We ran PBEsol on Ca3PClBr2 (P4/mmm) and found that its Debye temperature (elastic) is 325.7 K. When Y<sub>2</sub>CuZn<sub>4</sub>Ga<sub>3</sub> (P-4m2) ((100)-plane biaxial strain: -2%) is calculated with r2SCAN, the volume is 17.1 Å³/atom. When BaSb<sub>4</sub>O<sub>6</sub> (P4/mmm) is calculated with r2SCAN (remark: doubtful), the reflectivity R(λ = 589 nm) is 28.53 %, the refractive index at 589 nm is 2.624 and the k (589 nm) is 1.246. We ran PBEsol on Ag<sub>2</sub>ZnSiSSe<sub>3</sub> (Cm) ((001)-plane biaxial strain: +1.2%) (remark: doubtful) and found that its reciprocal of the direction-averaged inverse hole effective mass is 0.358 m0. When La<sub>3</sub>Fe<sub>2</sub>N<sub>6</sub> (I4/mmm) is calculated with PBEsol+DMFT, the largest screened d-shell local moment in the paramagnetic phase is 2.677 μB and the max. instantaneous d moment is 3.007 μB. When ordered Zr<sub>2</sub>Al<sub>0.5</sub>In<sub>0.5</sub> (Cm) is calculated with PET-OMat-S (machine-learned potential), the bulk modulus B<sub>0</sub> is 98 GPa. When Al<sub>6</sub>N<sub>4</sub>PAs (P3m1) (at the lattice parameters of Ga<sub>6</sub>N<sub>4</sub>PAs) is calculated with LDA, the DOS near E<sub>F</sub> (about ±0.4 eV) is 0.100 states/eV per atom. When Os<sub>4</sub>Pt<sub>5</sub> (I4/mmm) is calculated with HSE06, the formation enthalpy is 0.08 eV atom⁻¹. When PbZnTe2 (R-3m) (at 1 GPa) is calculated with SevenNet-0 (machine-learned potential), the volume is 28.7 Å³/atom. When C<sub>8</sub>H<sub>6</sub>Cl<sub>4</sub> (P-1) (at the lattice parameters of C<sub>8</sub>H<sub>6</sub>Br<sub>4</sub>) is calculated with r²SCAN+D3(BJ) (remark: doubtful), the conduction-band effective mass is 3.12 m0. We ran rVV10 on Hf<sub>2</sub>Pt<sub>2</sub>S<sub>6</sub>TeSe (P1) and found that its formation enthalpy is -0.94 eV atom⁻¹. We ran r2SCAN on PbCd4Se5 (Imm2) and found that its formation enthalpy is -0.68 eV atom⁻¹.